Compound & Symmetry & Theory & Result \\
\hline
BeS₃ & I4̄3m & DFT-r2SCAN & 58.4 nm reflectivity calculated with time-dependent DFT 13.8 %; 30.4 nm reflectivity calculated with time-dependent DFT 0.27 %; absorption length at 58.4 nm (TDDFT) 15.9 nm; absorption length at 30.4 nm (TDDFT) 311.8 nm; ratio of the absorption depth at 30.4 nm to that at 58.4 nm 19.7 \\
WRuOs₆ & P6̄m2 & DFT-r2SCAN & 58.4 nm reflectivity calculated with time-dependent DFT 42.8 %; 30.4 nm reflectivity calculated with time-dependent DFT 1.19 %; absorption length at 58.4 nm (TDDFT) 3.6 nm; absorption length at 30.4 nm (TDDFT) 19.0 nm \\
Tc₃N₂ & R3̄m & DFT-r2SCAN & 58.4 nm reflectivity calculated with time-dependent DFT 31.3 %; 30.4 nm reflectivity calculated with time-dependent DFT 0.43 %; absorption length at 58.4 nm (TDDFT) 4.3 nm; absorption length at 30.4 nm (TDDFT) 21.9 nm \\
Al₂SiB₂ & Pnma & DFT-r2SCAN & 58.4 nm reflectivity calculated with time-dependent DFT 10.3 %; 30.4 nm reflectivity calculated with time-dependent DFT 0.35 %; absorption length at 58.4 nm (TDDFT) 41.8 nm; absorption length at 30.4 nm (TDDFT) 142.0 nm \\
LiAlSiS₄ & I4̄ & DFT-r2SCAN & 58.4 nm reflectivity calculated with time-dependent DFT 8.4 %; 30.4 nm reflectivity calculated with time-dependent DFT 0.19 %; absorption length at 58.4 nm (TDDFT) 22.4 nm; absorption length at 30.4 nm (TDDFT) 393.9 nm; ratio of the absorption depth at 30.4 nm to that at 58.4 nm 17.6 \\
Be₃Si₄CN₆ & R3 & DFT-r2SCAN & 58.4 nm reflectivity calculated with time-dependent DFT 43.1 %; 30.4 nm reflectivity calculated with time-dependent DFT 1.12 %; absorption length at 58.4 nm (TDDFT) 6.1 nm; absorption length at 30.4 nm (TDDFT) 29.8 nm \\
Al₂SiSeS₄ & Imm2 & DFT-r2SCAN & 58.4 nm reflectivity calculated with time-dependent DFT 8.6 %; 30.4 nm reflectivity calculated with time-dependent DFT 0.21 %; absorption length at 58.4 nm (TDDFT) 22.3 nm; absorption length at 30.4 nm (TDDFT) 370.3 nm \\
W₅Ir₂B₁₄ & Cmcm & DFT-r2SCAN & 58.4 nm reflectivity calculated with time-dependent DFT 45.8 %; 30.4 nm reflectivity calculated with time-dependent DFT 0.83 %; absorption length at 58.4 nm (TDDFT) 5.7 nm; absorption length at 30.4 nm (TDDFT) 20.3 nm \\
Be₁₈Si₅C₁₄ & P4̄m2 & DFT-r2SCAN & 58.4 nm reflectivity calculated with time-dependent DFT 42.4 %; 30.4 nm reflectivity calculated with time-dependent DFT 0.83 %; absorption length at 58.4 nm (TDDFT) 9.2 nm; absorption length at 30.4 nm (TDDFT) 56.7 nm \\
RhIr₂ & Pnma & DFT-r2SCAN & 58.4 nm reflectivity calculated with time-dependent DFT 31.9 %; 30.4 nm reflectivity calculated with time-dependent DFT 2.81 %; absorption length at 58.4 nm (TDDFT) 3.4 nm; absorption length at 30.4 nm (TDDFT) 13.0 nm \\
InS₉ & P3̄ & DFT-r2SCAN & 58.4 nm reflectivity calculated with time-dependent DFT 5.9 %; 30.4 nm reflectivity calculated with time-dependent DFT 0.13 %; absorption length at 58.4 nm (TDDFT) 18.5 nm; absorption length at 30.4 nm (TDDFT) 144.3 nm; ratio of the absorption depth at 30.4 nm to that at 58.4 nm 7.8 \\
MoRuIrB₆ & Ama2 & DFT-r2SCAN & 58.4 nm reflectivity calculated with time-dependent DFT 40.3 %; 30.4 nm reflectivity calculated with time-dependent DFT 1.56 %; absorption length at 58.4 nm (TDDFT) 5.7 nm; absorption length at 30.4 nm (TDDFT) 16.3 nm \\
IrBeB & Pnma & DFT-r2SCAN & 58.4 nm reflectivity calculated with time-dependent DFT 29.3 %; 30.4 nm reflectivity calculated with time-dependent DFT 1.3 %; absorption length at 58.4 nm (TDDFT) 6.4 nm; absorption length at 30.4 nm (TDDFT) 19.3 nm \\
Li₂ThS₃ & C2/m & DFT-r2SCAN & 58.4 nm reflectivity calculated with time-dependent DFT 5.1 %; 30.4 nm reflectivity calculated with time-dependent DFT 0.38 %; absorption length at 58.4 nm (TDDFT) 16.5 nm; absorption length at 30.4 nm (TDDFT) 64.4 nm \\
V₃P₅ & Cm & DFT-r2SCAN & 58.4 nm reflectivity calculated with time-dependent DFT 40.4 %; 30.4 nm reflectivity calculated with time-dependent DFT 0.13 %; absorption length at 58.4 nm (TDDFT) 11.9 nm; absorption length at 30.4 nm (TDDFT) 49.9 nm \\
W₂ReB₆ & Cmcm & DFT-r2SCAN & 58.4 nm reflectivity calculated with time-dependent DFT 49.2 %; 30.4 nm reflectivity calculated with time-dependent DFT 0.63 %; absorption length at 58.4 nm (TDDFT) 5.8 nm; absorption length at 30.4 nm (TDDFT) 26.0 nm \\
Os2VSi & Fm-3m & DFT-r2SCAN & 58.4 nm reflectivity calculated with time-dependent DFT 24.6 %; 30.4 nm reflectivity calculated with time-dependent DFT 0.68 %; absorption length at 58.4 nm (TDDFT) 6.3 nm; absorption length at 30.4 nm (TDDFT) 23.3 nm \\
Os₅PtB₄ & P6̄m2 & DFT-r2SCAN & 58.4 nm reflectivity calculated with time-dependent DFT 38.8 %; 30.4 nm reflectivity calculated with time-dependent DFT 1.89 %; absorption length at 58.4 nm (TDDFT) 4.2 nm; absorption length at 30.4 nm (TDDFT) 18.0 nm \\
LiBa₂AlS₄ & P2₁/m & DFT-r2SCAN & 58.4 nm reflectivity calculated with time-dependent DFT 9.6 %; 30.4 nm reflectivity calculated with time-dependent DFT 0.38 %; absorption length at 58.4 nm (TDDFT) 10.3 nm; absorption length at 30.4 nm (TDDFT) 119.1 nm \\
divanadium pentasulfide & Fdd2 & DFT (LDA) & 58.4 nm reflectivity calculated with time-dependent DFT 5.9 %; 30.4 nm reflectivity calculated with time-dependent DFT 0.05 %; absorption length at 58.4 nm (TDDFT) 18.2 nm; absorption length at 30.4 nm (TDDFT) 147.6 nm \\
WRe2C2 & P63/mmc & DFT (LDA) & 58.4 nm reflectivity calculated with time-dependent DFT 41.4 %; 30.4 nm reflectivity calculated with time-dependent DFT 0.55 %; absorption length at 58.4 nm (TDDFT) 4.5 nm; absorption length at 30.4 nm (TDDFT) 24.3 nm \\
LiAl5S8 & P-4 & DFT-r2SCAN & 58.4 nm reflectivity calculated with time-dependent DFT 8.7 %; 30.4 nm reflectivity calculated with time-dependent DFT 0.21 %; absorption length at 58.4 nm (TDDFT) 23.7 nm; absorption length at 30.4 nm (TDDFT) 431.2 nm \\